Computed values

* NaLaZrO4 (P4/nmm, no. 129): TASK calculated smallest direct gap 4.769 eV
* Ca3Zn3BiAs2H3 (R3, no. 146): GGA-PBEsol (remark: doubtful) static permittivity 21.9
* Mg2ZrSO3 (Cm): r²SCAN mean distance from O to its 4 nearest neighbours 2.119 Å, mean distance from S to its 4 nearest neighbours 2.476 Å
* Hf4N (Pm-3m, no. 221), -1.5% uniaxial strain along [001]: r²SCAN density of states within about 0.2 eV of the Fermi level 0.844 states/eV per atom, energy relative to the unstrained cell 2.300 meV/atom, uniaxial stress, positive in tension -2.669 GPa
* PbTe2 (Pnnm, no. 58): mBJ calculated band gap 0.75 eV
* ordered Cd0.5Hg0.5O (P6_3/mmc, no. 194): r²SCAN (remark: doubtful: two programs disagree under PBEsol) mean distance to the nearest neighbour 2.059 Å
* alpha-VIr, -1.2% uniaxial strain along [010]: PET-OMat-S (machine-learned potential) (remark: without LO-TO splitting) top optical phonon 309 cm-1
* ZrSHCl (R3m), -1.2% uniaxial strain along [1-100]: r2SCAN+D3(BJ) lattice constant a 3.468 Å, lattice constant c 19.20 Å, density 3.948 g/cm³, mean distance to the nearest neighbour 2.293 Å, shortest distance from Cl to its first shell of neighbours 2.615 Å, longest distance from Cl to its first shell of neighbours 2.696 Å